Computed values

r2SCAN with HSE06 band edges + a polaron self-interaction correction gives a potassium dopant on an indium site (KIn) in Al3InAs4 [P-43m, no. 215] (ordered alloy) (remark: may be too deep; a charge may not be stable) an ε(-/2-) − E_v of 1.30 eV and an E_c − ε(-/2-) of 0.85 eV. HISS gives Ga on Si's site near the interface of amorphous SiO2 on amorphous InGaZnO4 (1.8 Å into the amorphous SiO2 from interface 2, at a site bonded to 4 O) (remark: one site in one model; a metastable level in HSE06; not converged with the cell's size; the same calculation in HSE06 missed its lab check) a (0/-1) charge transition level above the VBM of amorphous InGaZnO4 of 1.28 eV. one-shot HSE06 on r2SCAN+rVV10 orbitals and geometries predicts that a free-standing (101) film of 8 cation layers cut from tetragonal (P42/nmc) HfO2 (indexed on a 3.6 × 3.6 × 5.2 Å cell, with 4 × (O replaced by 2 F) on each face per 45 Å² cell) (remark: this method missed its lab check; it may have no barrier to the lower form; only metastable; the k-mesh can miss a band edge) has a bulk-referenced ionization potential on the side with the higher vacuum level of 10.71 eV and an ionisation energy from the bulk band edge (face with the lower vacuum level) of 10.66 eV. BEEF-vdW on rev-vdW-DF2 geometries gives an ordered monolayer of the alkyne C8H6 (Si-H* + R-C≡CH → Si-CH=CHR*, R = phenyl) on Si(110) with every atop Si site capped by one H atom (remark: not checked against measurements; a small difference, which magnifies errors) an incremental reaction energy per added molecule (3.19 → 4.79 nm⁻², negative if exothermic) of -1.9 eV. r2SCAN predicts that near-interface Si_Al in an a-Al2O3/a-InGaZn4O7 stack (within a-Al2O3, 0.8 Å beyond interface 1, first shell of 4 O) (remark: one site in one model; shallow levels aren't counted) has a thermodynamically stable charge state for all Fermi levels in the gap of amorphous InGaZn4O7 of 1 e. PBEsol + Landauer transport predicts that Mn solute at the fcc Cu Σ3 (112)[1-10] STGB (substitutional at Cu site, 3.19 solute atoms/nm²) (remark: the same calculation in r2SCAN missed its lab check on pure metals' clean boundaries; what a magnetic solute adds depends strongly on the functional; may not be converged) has a specific resistance of the spin-up channel of 0.229 fΩ m² and a RA_↓ of 0.686 fΩ m². DD-PBE0 on HSE06 geometries predicts that a zirconium–lanthanum defect pair (ZrAl–LaAl) in alpha-Al2O3 (charge +2, spin 1/2, about C1 symmetry, nucleus: Zr with 6 O at 2.00 to 2.10 Å, part of the defect, 5.41 Å from the atom with the most spin) (remark: the isotropic part is numerically unsure by about 3 MHz; the isotropic part lacks core polarization) has an isotropic hyperfine parameter a for zirconium-91 of 0.14 MHz. HISS gives an O vacancy with added H and Cl near the interface of SiO2 on Si0.75Ge0.25(001) strained to Si (distance from interface 1 into the Si0.75Ge0.25: 0.3 Å) (remark: one site in one model; shallow levels aren't counted) a lowest-energy charge state over the entire Si0.75Ge0.25 bandgap of 0.00 e. harmonic transition-state theory on optB88-vdW//rev-vdW-DF2 gives the reaction Ni(CH2CHCH2)(Cp)* → Ni(CH2CCH2)(Cp)* + H* on Ni-terminated δ-Ni2Si(100) (axes b < a < c) precovered with 7.6 H per nm² (surface cell area 1.05 nm²) (remark: the same calculation in rev-vdW-DF2 missed its lab check on clean surfaces' barriers; the surface itself rearranges; the layer rearranges into a higher form than its reference, and a lower one may exist; only an estimate, as no saddle converged; may be too fast, as any rise to the separated fragments isn't counted) a log10 γ (reaction probability per gas-phase collision with the surface, no blocking by the layer, 300 °C) of 0.0. r2SCAN ΔSCF gives a titanium–silicon defect pair (TiIn–SiIn) in bixbyite In2O3 (charge +2, on the In site with 6 O at 2.13 to 2.23 Å, atom: Si with 4 O at 1.68 to 1.69 Å, part of the defect) (remark: such values missed their lab check; the frozen core may make Si's shifts 10 to 20% too large) a Si 2p BE shift referenced to the silicon-on-indium defect with charge +1 of -0.17 eV, a Si 2p initial-state CLS vs. Si_In (q = +1) of -0.48 eV and a final-state contribution to the Si 2p core-level shift relative to Si on the In site in charge state +1 of 0.31 eV. CCSD(T) with measured sublimation enthalpies and rev-vdW-DF2's formation energy of the solid predicts that Ti(N(CH3)2)4 + 2 SiH2Cl2 → TiSi2 + 2 HN(CH3)2 + 2 CH3NCH2 + 4 HCl, with TiSi2 as the solid and all other species gaseous has a heat of reaction at 298 K (ΔH) of 4.82 eV. r2SCAN + T-matrix and Boltzmann transport predicts that a zinc dopant on a silicon site (ZnSi) in 4H-SiC (4H host, 1 × 10^20 cm^-3 spin-1/2 defects of charge -1 on hexagonal silicon sites, scattering by free electrons and holes omitted) (remark: this method missed its lab check on dopants that give free carriers; the defect's scattering is probably a little low; leaves out scattering by the defect's spin or reorientation; rough, as its electronic state depends on the k-points) has a mean defect-induced phonon scattering rate at 2 THz of 0.48 ns⁻¹, a mean defect-induced phonon scattering rate at 3 THz of 3.5 ns⁻¹, a mean defect-induced phonon scattering rate at 4 THz of 29 ns⁻¹, a mean defect-induced phonon scattering rate at 6 THz of 220 ns⁻¹, a mean defect-induced phonon scattering rate at 8 THz of 94 ns⁻¹ and a mean defect-induced phonon scattering rate at 12 THz of 110 ns⁻¹. r2SCAN+rVV10 predicts that the reaction AlMe* → Al* + Me* (further dissociation; following AlMe3 → AlMe2* + Me* and then AlMe2* → AlMe* + Me*; the grafted Al is bonded to four W of the surface) on clean W(110) (1.13 nm² surface cell) has a zero-point energy difference between transition state and initial state of -0.04 eV and a change in the calculated reaction energy on including ZPE of -0.02 eV. LAK ΔSCF on r2SCAN geometries gives a Ga atom (with a share of the trapped electrons; neighbours O at 1.89, 1.90 and 1.97 Å; nearest metal Zn at 2.56 Å; 1.52 Å from the defect) at an O vacancy (charge 0; the missing O was bonded to 1 Ga and 2 Zn; nearest metals Ga at 1.5 Å, Zn at 1.8 Å, Zn at 2.1 Å, Ga at 2.8 Å and Ga at 3.3 Å) in amorphous Ga-Zn oxide (Ga:Zn = 1:1) (remark: not checked against measurements; a learned potential made the glass) a Ga 2p binding energy relative to the average for gallium in the defect-free film of -0.27 eV. HSE06 predicts that the polar Pca2₁ phase of ZrO2 with 12.5 cat.% Sc and 6.25 cat.% Mo (no applied stress, random alloy modelled by one Zr26Sc4Mo2O64 SQS, single-domain, axis convention: 1 the longest axis, 3 parallel to P on the fluorite-referenced branch) (remark: not checked against measurements) has an elastic constant C44 of 72 GPa, an elastic constant C55 of 47 GPa and an elastic constant C66 of 92 GPa. r2SCAN+rVV10 predicts that the band of the bend of IrH bonded to 9 Ir (the lower in wavenumber of 2 such; one mode per cell) at the reacting site after the step GeH4 → GeH3* + H* on clean Ir(111) (cell area 1.0 nm²) (remark: not checked against measurements; the product may have lower forms) has an infrared intensity per cell for polarization perpendicular to the surface of 0.0 km/mol. harmonic transition-state theory on optB88-vdW//rev-vdW-DF2 gives the reaction Ni(Me-amd)* → Ni* + Me-amd* on Al-terminated NiAl(100) (Me-amd: N,N'-dimethylacetamidinate) (remark: the same calculation in rev-vdW-DF2 missed its lab check on barriers; an earlier saddle may be higher) a decadic logarithm of the forward rate coefficient in s⁻¹ at 200 °C of 7.2, a decadic logarithm of the forward rate coefficient in s⁻¹ at 300 °C of 8.3, a decadic logarithm of the forward rate coefficient in s⁻¹ at 400 °C of 9.0 and a log10(k_rev/s⁻¹) at 300 °C, per site at unit coverages of 5.2. TASK predicts that the F-decorated V_S near the interface of h-BN on 1L MoS2 (d = 1.5 Å from interface 1 into ML MoS2) (remark: one site in one model; includes a wider rearrangement of the stack; the same calculation in HSE06 missed its lab check) has a CTL (+1/0) referenced to the VBM of single-layer MoS2 of 1.09 eV. RPBE//rev-vdW-DF2 predicts that dissociation of adsorbed Si3H8 into SiH3SiHSiH3* and H* on the Ru/Si-terminated (110) surface of CsCl-type RuSi at a Cl precoverage of 7.2 nm⁻² (surface cell area 0.97 nm²) (remark: the barrier may be too high, as the path starts above the reactants' lowest state; the surface itself rearranges; any barrier to entering the layer is left out) has an energy of the activated complex relative to the reactant in the gas phase of 0.78 eV. rev-vdW-DF2 predicts that the reaction Hf(CpH)(NH2)* → Hf(CpH)* + NH2* on Hf/N-terminated HfN(100) (remark: this method puts whole depositions too far uphill) has a ΔE_rxn (species adsorbed separately) of 1.05 eV. ωB97M-V//ωB97X-D3(BJ) gives gaseous ScCl3(PMe3) (name: trichloro(trimethylphosphine)scandium) (remark: not checked against measurements) a vertical ionization potential of 10.10 eV, an ionization energy (adiabatic) of 8.89 eV, an EA_v of 0.13 eV, an EA_adiab of 0.83 eV and a negative-ion vertical detachment energy of 1.37 eV. ωB97M-V//ωB97X-D3(BJ) predicts that the gas-phase dissociation AsMe2(OiPr)⁺ → AsMe(OiPr) + CH3⁺ (remark: not checked against measurements) has a fragmentation energy at 0 K of 4.42 eV. PBEsol + non-self-consistent spin-orbit coupling on rescaled r2SCAN geometries gives a free-standing 1.13 nm thick (11-20) film of MoP [P-6m2, no. 187] (7 layers of atoms, upper face decorated with ordered oxygen adatoms (5.6 nm⁻²), J ∥ [0001], T = 300 K) (remark: not checked against measurements; functionals differ widely on its moments; run without spin, though it may be magnetic) a Sharvin conductance per unit width of 6.33 G₀/nm, a Sharvin conductance per unit cross section G_Sh/A of 0.436 ×10¹⁵ S/m², a Sharvin conductance per unit area relative to the bulk value of 0.576, a σ/σ_bulk in the constant relaxation time approximation with τ = τ_bulk of 0.300 and a ballistic conductance normalised by that of the bare film for the same transport direction of 1.01. r2SCAN+rVV10 predicts that the band of the O-H stretch of weakly hydrogen-bonded OH bonded to In and Si (one mode per cell) at the reacting site before the step In-O-H* + HfCl4 → In-O-HfCl3* + HCl (earlier: InMe3 binds at O-H and loses Me as CH4, then H2O replaces the grafted group's Me with OH, releasing CH4 (twice)) on α-cristobalite SiO2(101) with 4.9 single silanols per nm² (1.6 nm² cell) (remark: such values missed their lab check in r2SCAN+rVV10; rough for a hydrogen-bonded group) has a band position with Morse anharmonic correction of 3387 cm-1. rev-vdW-DF2 predicts that the reaction SiOC(CH3)(CHC(CH3)(O))* → acac* + Si* on Co/Si-terminated CoSi2(110) (acac: acetylacetonate) has a length of the breaking O-Si bond in the transition state of 2.73 Å, an absolute value of the transition-state imaginary frequency, frozen slab of 111 cm-1, a Bader charge on the adsorbate in the transition state (net) of -1.85 e and a ZPE correction to E_a,fwd of -0.02 eV. PBEsol on HSE06 geometries predicts that the sulfur–vacancy pair (VC–SC) in cubic diamond (C) (charge -1, spin 1/2, about D3d symmetry, nucleus: S with 6 C at 1.97 Å, part of the defect and with the most spin) has a ³³S nuclear quadrupole coupling constant of -13.2 MHz and a net spin within the atom's Voronoi cell of 0.170 electrons. PBEsol gives the Au_6 cluster on a 1T-SnS2 monolayer (lowest-energy geometry found, no chemical reaction with the support) (remark: the same calculation in r2SCAN+rVV10 missed its lab check) a formation energy per atom with respect to bulk metal of 1.09 eV, a per-atom atomisation energy of the adsorbed cluster into gas-phase atoms, leaving the clean slab of 2.64 eV, a splitting energy into 4-atom + 2-atom adsorbed clusters of 1.88 eV and a splitting energy into 3-atom + 3-atom adsorbed clusters of 0.91 eV. DD-PBE0 on HSE06 geometries predicts that a vacancy of O next to a vacancy of Si in ZrSiO4 [I41/amd] (charge -3, spin 1/2, about Cs symmetry, nucleus: O with 1 Si at 1.60 Å and 2 Zr at 2.12 to 2.26 Å, 5.82 Å from the atom with the most spin) has an isotropic ¹⁷O hyperfine constant A_iso of -8.86 MHz, an electron–nuclear dipolar coupling constant T for ¹⁷O (A∥ = A_iso + 2T) of -0.80 MHz, an electric quadrupole interaction constant eQV_zz/h of O-17 of -2.70 MHz and a net spin within the atom's Voronoi cell of 0.006 electrons. PBEsol at r2SCAN's lattice predicts that S on O's site next to Zn on Ga's site in beta-Ga2O3 [C2/m] (charge +3, at a 6-fold site of Ga and a 4-fold site of O, C1 but nearly Cs symmetry, local vibrational mode: the highest of 2) (remark: its lab check passed, but had no case like this) has a ν_harm of 883 cm-1. RPBE//r2SCAN+rVV10 predicts that the reaction O-H* + Ti(NMe2)4 → O-Ti(NMe2)3* + HNMe2 (first ligand exchange) on mixed OH- and H-terminated Ge(100)-(2×1), one of each on every dimer, OH all on one side of the dimer row (1.28 nm² surface cell) (remark: r2SCAN+rVV10 missed its lab check on barriers; a lower path may exist) has an E_a from the adsorbed state of 0.12 eV, a TS energy vs. separated reactants of 0.57 eV, a ΔE‡_rev (adsorbed products) of 0.26 eV and an overall reaction barrier, maximum energy rise from any state to a subsequent state, including product desorption of 0.57 eV. rev-vdW-DF2 predicts that CHOH adsorbed on Mo(321) precovered with 5.4 I per nm² (1.11 nm² cell) has a nearest surface Mo distance from adsorbate C of 2.12 Å, a nearest surface Mo distance from adsorbate O of 2.20 Å, a r(C–H) within the adsorbate of 1.10 Å, a r(C–O) within the adsorbate of 1.60 Å and a r(O–H) within the adsorbate of 0.98 Å. optB86b-vdW predicts that a parallel WS2 bilayer whose stacking order changes from AbA BcB to AbA CaC as one layer slides over the other (strain: +2% biaxial, stacking order: bottom → top, anions: uppercase) (remark: not checked against measurements) has a maximum interlayer shear stress of 474 MPa.